PBEsol + Boltzmann transport with a constant relaxation time predicts that Sr2Pd (space group Pnma) (r2SCAN structure, axes b < a < c) (remark: the same calculation in r2SCAN missed its lab check on Hall coefficients for a constant mean free path) has an ordinary weak-field Hall coefficient at 295 K (negative if electron-like) (field along a) of -8.68 ×10⁻¹⁰ m³/C, an ordinary weak-field Hall coefficient at 295 K (negative if electron-like) (field along b) of -7.83 ×10⁻¹⁰ m³/C, an ordinary weak-field Hall coefficient at 295 K (negative if electron-like) (field along c) of -18.2 ×10⁻¹⁰ m³/C and an ordinary weak-field Hall coefficient at 295 K (negative if electron-like) (averaged over directions) of -11.6 ×10⁻¹⁰ m³/C.
DD-PBE0 on HSE06 geometries gives B on Si's site next to Mg on Si's site in α-quartz SiO2 (space group P3221) (charge 0, spin 1/2, about C1 symmetry, nucleus: Si with 4 O at 1.56 to 1.64 Å, 4.0 Å from the atom with the most spin) a net spin on the atom (in its Voronoi cell) of 0.000 electrons.
HSE06-D3(BJ)//r2SCAN+rVV10 predicts that the reaction Mg(HCOO)* + Cl* → Mg vacancy + MgCl(HCOO)(g) at a top Mg atom (originally bonded to 5 Cl) on MgCl2(10-14) surface (periodic surface cell, 1.56 nm² in area) (remark: not checked against measurements) has a desorption energy of the etch product of 3.36 eV.
r2SCAN+rVV10 predicts that perovskite CaTiO3 with 1 Al for Ti and 1 F for O in 8 formula units (lowest arrangement found, stress-free, space group P1) (remark: not checked against measurements) has a largest displacement of O from its ideal site of 0.46 Å and a largest displacement of F from its ideal site of 0.44 Å.
RPBE//PBE0-D3(BJ) predicts that the gas-phase reaction Hf2F8 → 2 HfF4 (remark: not checked against measurements) has a dissociation enthalpy at 298 K of 35.3 kJ/mol.
r2SCAN on r2SCAN+rVV10 geometries gives a free-standing (111) film of 4 cation layers cut from polar orthorhombic (Pca21) ZrO2 (polar axis c, with 1 × (OH⁻ added on the positive face and H⁺ added on the negative face) per 46 Å² cell) (remark: not checked against measurements) a surface energy (mean of both faces, relative to the crystal and free H2O at 0 K) of 0.96 J/m2, an energy relative to the bulk monoclinic (P21/c) phase and free H2O at 0 K of 393.9 meV per cation, an energy of the crystal that it was cut from relative to the bulk monoclinic (P21/c) phase of 50.0 meV per cation and an energy change from the bare film (per pair of charges put on the faces, taking up H2O, negative if favorable) of -2.033 eV.
binary-encounter-Bethe (BEB) theory on Hartree-Fock orbitals with an ωB97M-V threshold gives gaseous SBr2 (name: sulfur dibromide) (remark: not checked against measurements) a total electron-impact ionization cross section at 70 eV of 11.2 Å², a total electron-impact ionization cross section at 100 eV of 10.5 Å², a total electron-impact ionization cross section at 200 eV of 7.84 Å², a total electron-impact ionization cross section at 500 eV of 4.38 Å² and a total electron-impact ionization cross section at 1000 eV of 2.60 Å².
transition-state theory on optB88-vdW//r2SCAN+rVV10 predicts that the reaction SiH3(nBu) → SiH2(nBu)* + H* (SiH3(nBu) = butylsilane) on Ru (0001), bare (cell footprint 1.01 nm², gas pressure set to 10 Pa) (remark: r2SCAN+rVV10 missed its lab check on sticking probabilities; an upper limit; no saddle was found) has a log10 of the reaction probability per collision (250 °C) of 0.0.